Calculations on Sc5Ag4Sn (P4/mmm) (fixed Sc5Ag4Al cell) with PET-OMat-S (machine-learned potential) yield a bulk modulus K of 88 GPa.
With vdW-DF2, we obtain for LaFCl2 (R3m) (+1.5% strain along the [1-100] axis, no transverse cell relaxation) a calculated direct gap Eg,dir of 3.491 eV.
Calculations on Ti5Mo4 (P-3m1) with PET-OMat-S (machine-learned potential) yield an elastic tensor component C44 of 29.27 GPa, a Voigt-Reuss-Hill Poisson ratio ν_VRH of 0.426, a polycrystalline longitudinal elastic wave velocity vl of 5.022 km s⁻¹, a polycrystalline transverse sound velocity of 1.799 km s⁻¹ and a ΘD (elastic) of 240.6 K.
With SevenNet-0 (machine-learned potential), we obtain for RuFeCo4 (Pmmm) a bulk modulus K of 252 GPa.
Calculations on PtPd2Cu6 (C2/m) with EAM (force field) (remark: without LO-TO splitting) yield a highest Γ-point phonon frequency of 243 cm^-1.
With r2SCAN+rVV10, we obtain for HfTaSnTe6 (P3m1) a DOS within ~0.2 eV of EF of 0.425 states/eV per atom.
With HSE06, we obtain for Ti4MgSiC2 (P-6m2) a DOS within ~0.2 eV of EF of 0.323 states/eV per atom, a Voigt–Reuss–Hill shear modulus of 90.46 GPa, an E_VRH of 221.6 GPa, an elastic tensor component C11 of 302.2 GPa, an elastic tensor component C12 of 74.84 GPa and an elastic tensor component C13 of 50.89 GPa.
Calculations on HfTa2NiSi4 (Pmm2) (pressure: 3 GPa) with HSE06 yield a cell volume per atom of 14.8 Å3/atom.